PBEsol predicts that P(Ga)⁰ in GaBP2 (P3m1) (36-atom cell, μi = μi(pure element)) has a defect formation enthalpy ΔHf of 1.5 eV.
PBEsol gives Zn(Al) (next to 8 Al, 1 Co and 4 Ti) in Ti2CoAl3 (P4mm) (16.7% Zn substitution) a density of electronic states g(E) within roughly 0.4 eV on either side of the Fermi level of 0.736 states/eV per atom, a spin polarization around the Fermi energy of -0.54 %, a total magnetization of the cell of 0.486 μ_B and a maximum site-projected spin moment of 0.294 μ_B.
WC gives PdSi(001) (Pmmn) (d_slab = 15.0 Å) (remark: doubtful: it includes the strain energy of another functional's geometry) a surface energy of 1.2 J/m2.
AM05 predicts that a (100)-oriented film of RhCo (~8 Å thick ({0001} of the parent hexagonal lattice), outermost Co replaced by Ru) has an electron work function of 5.2 eV.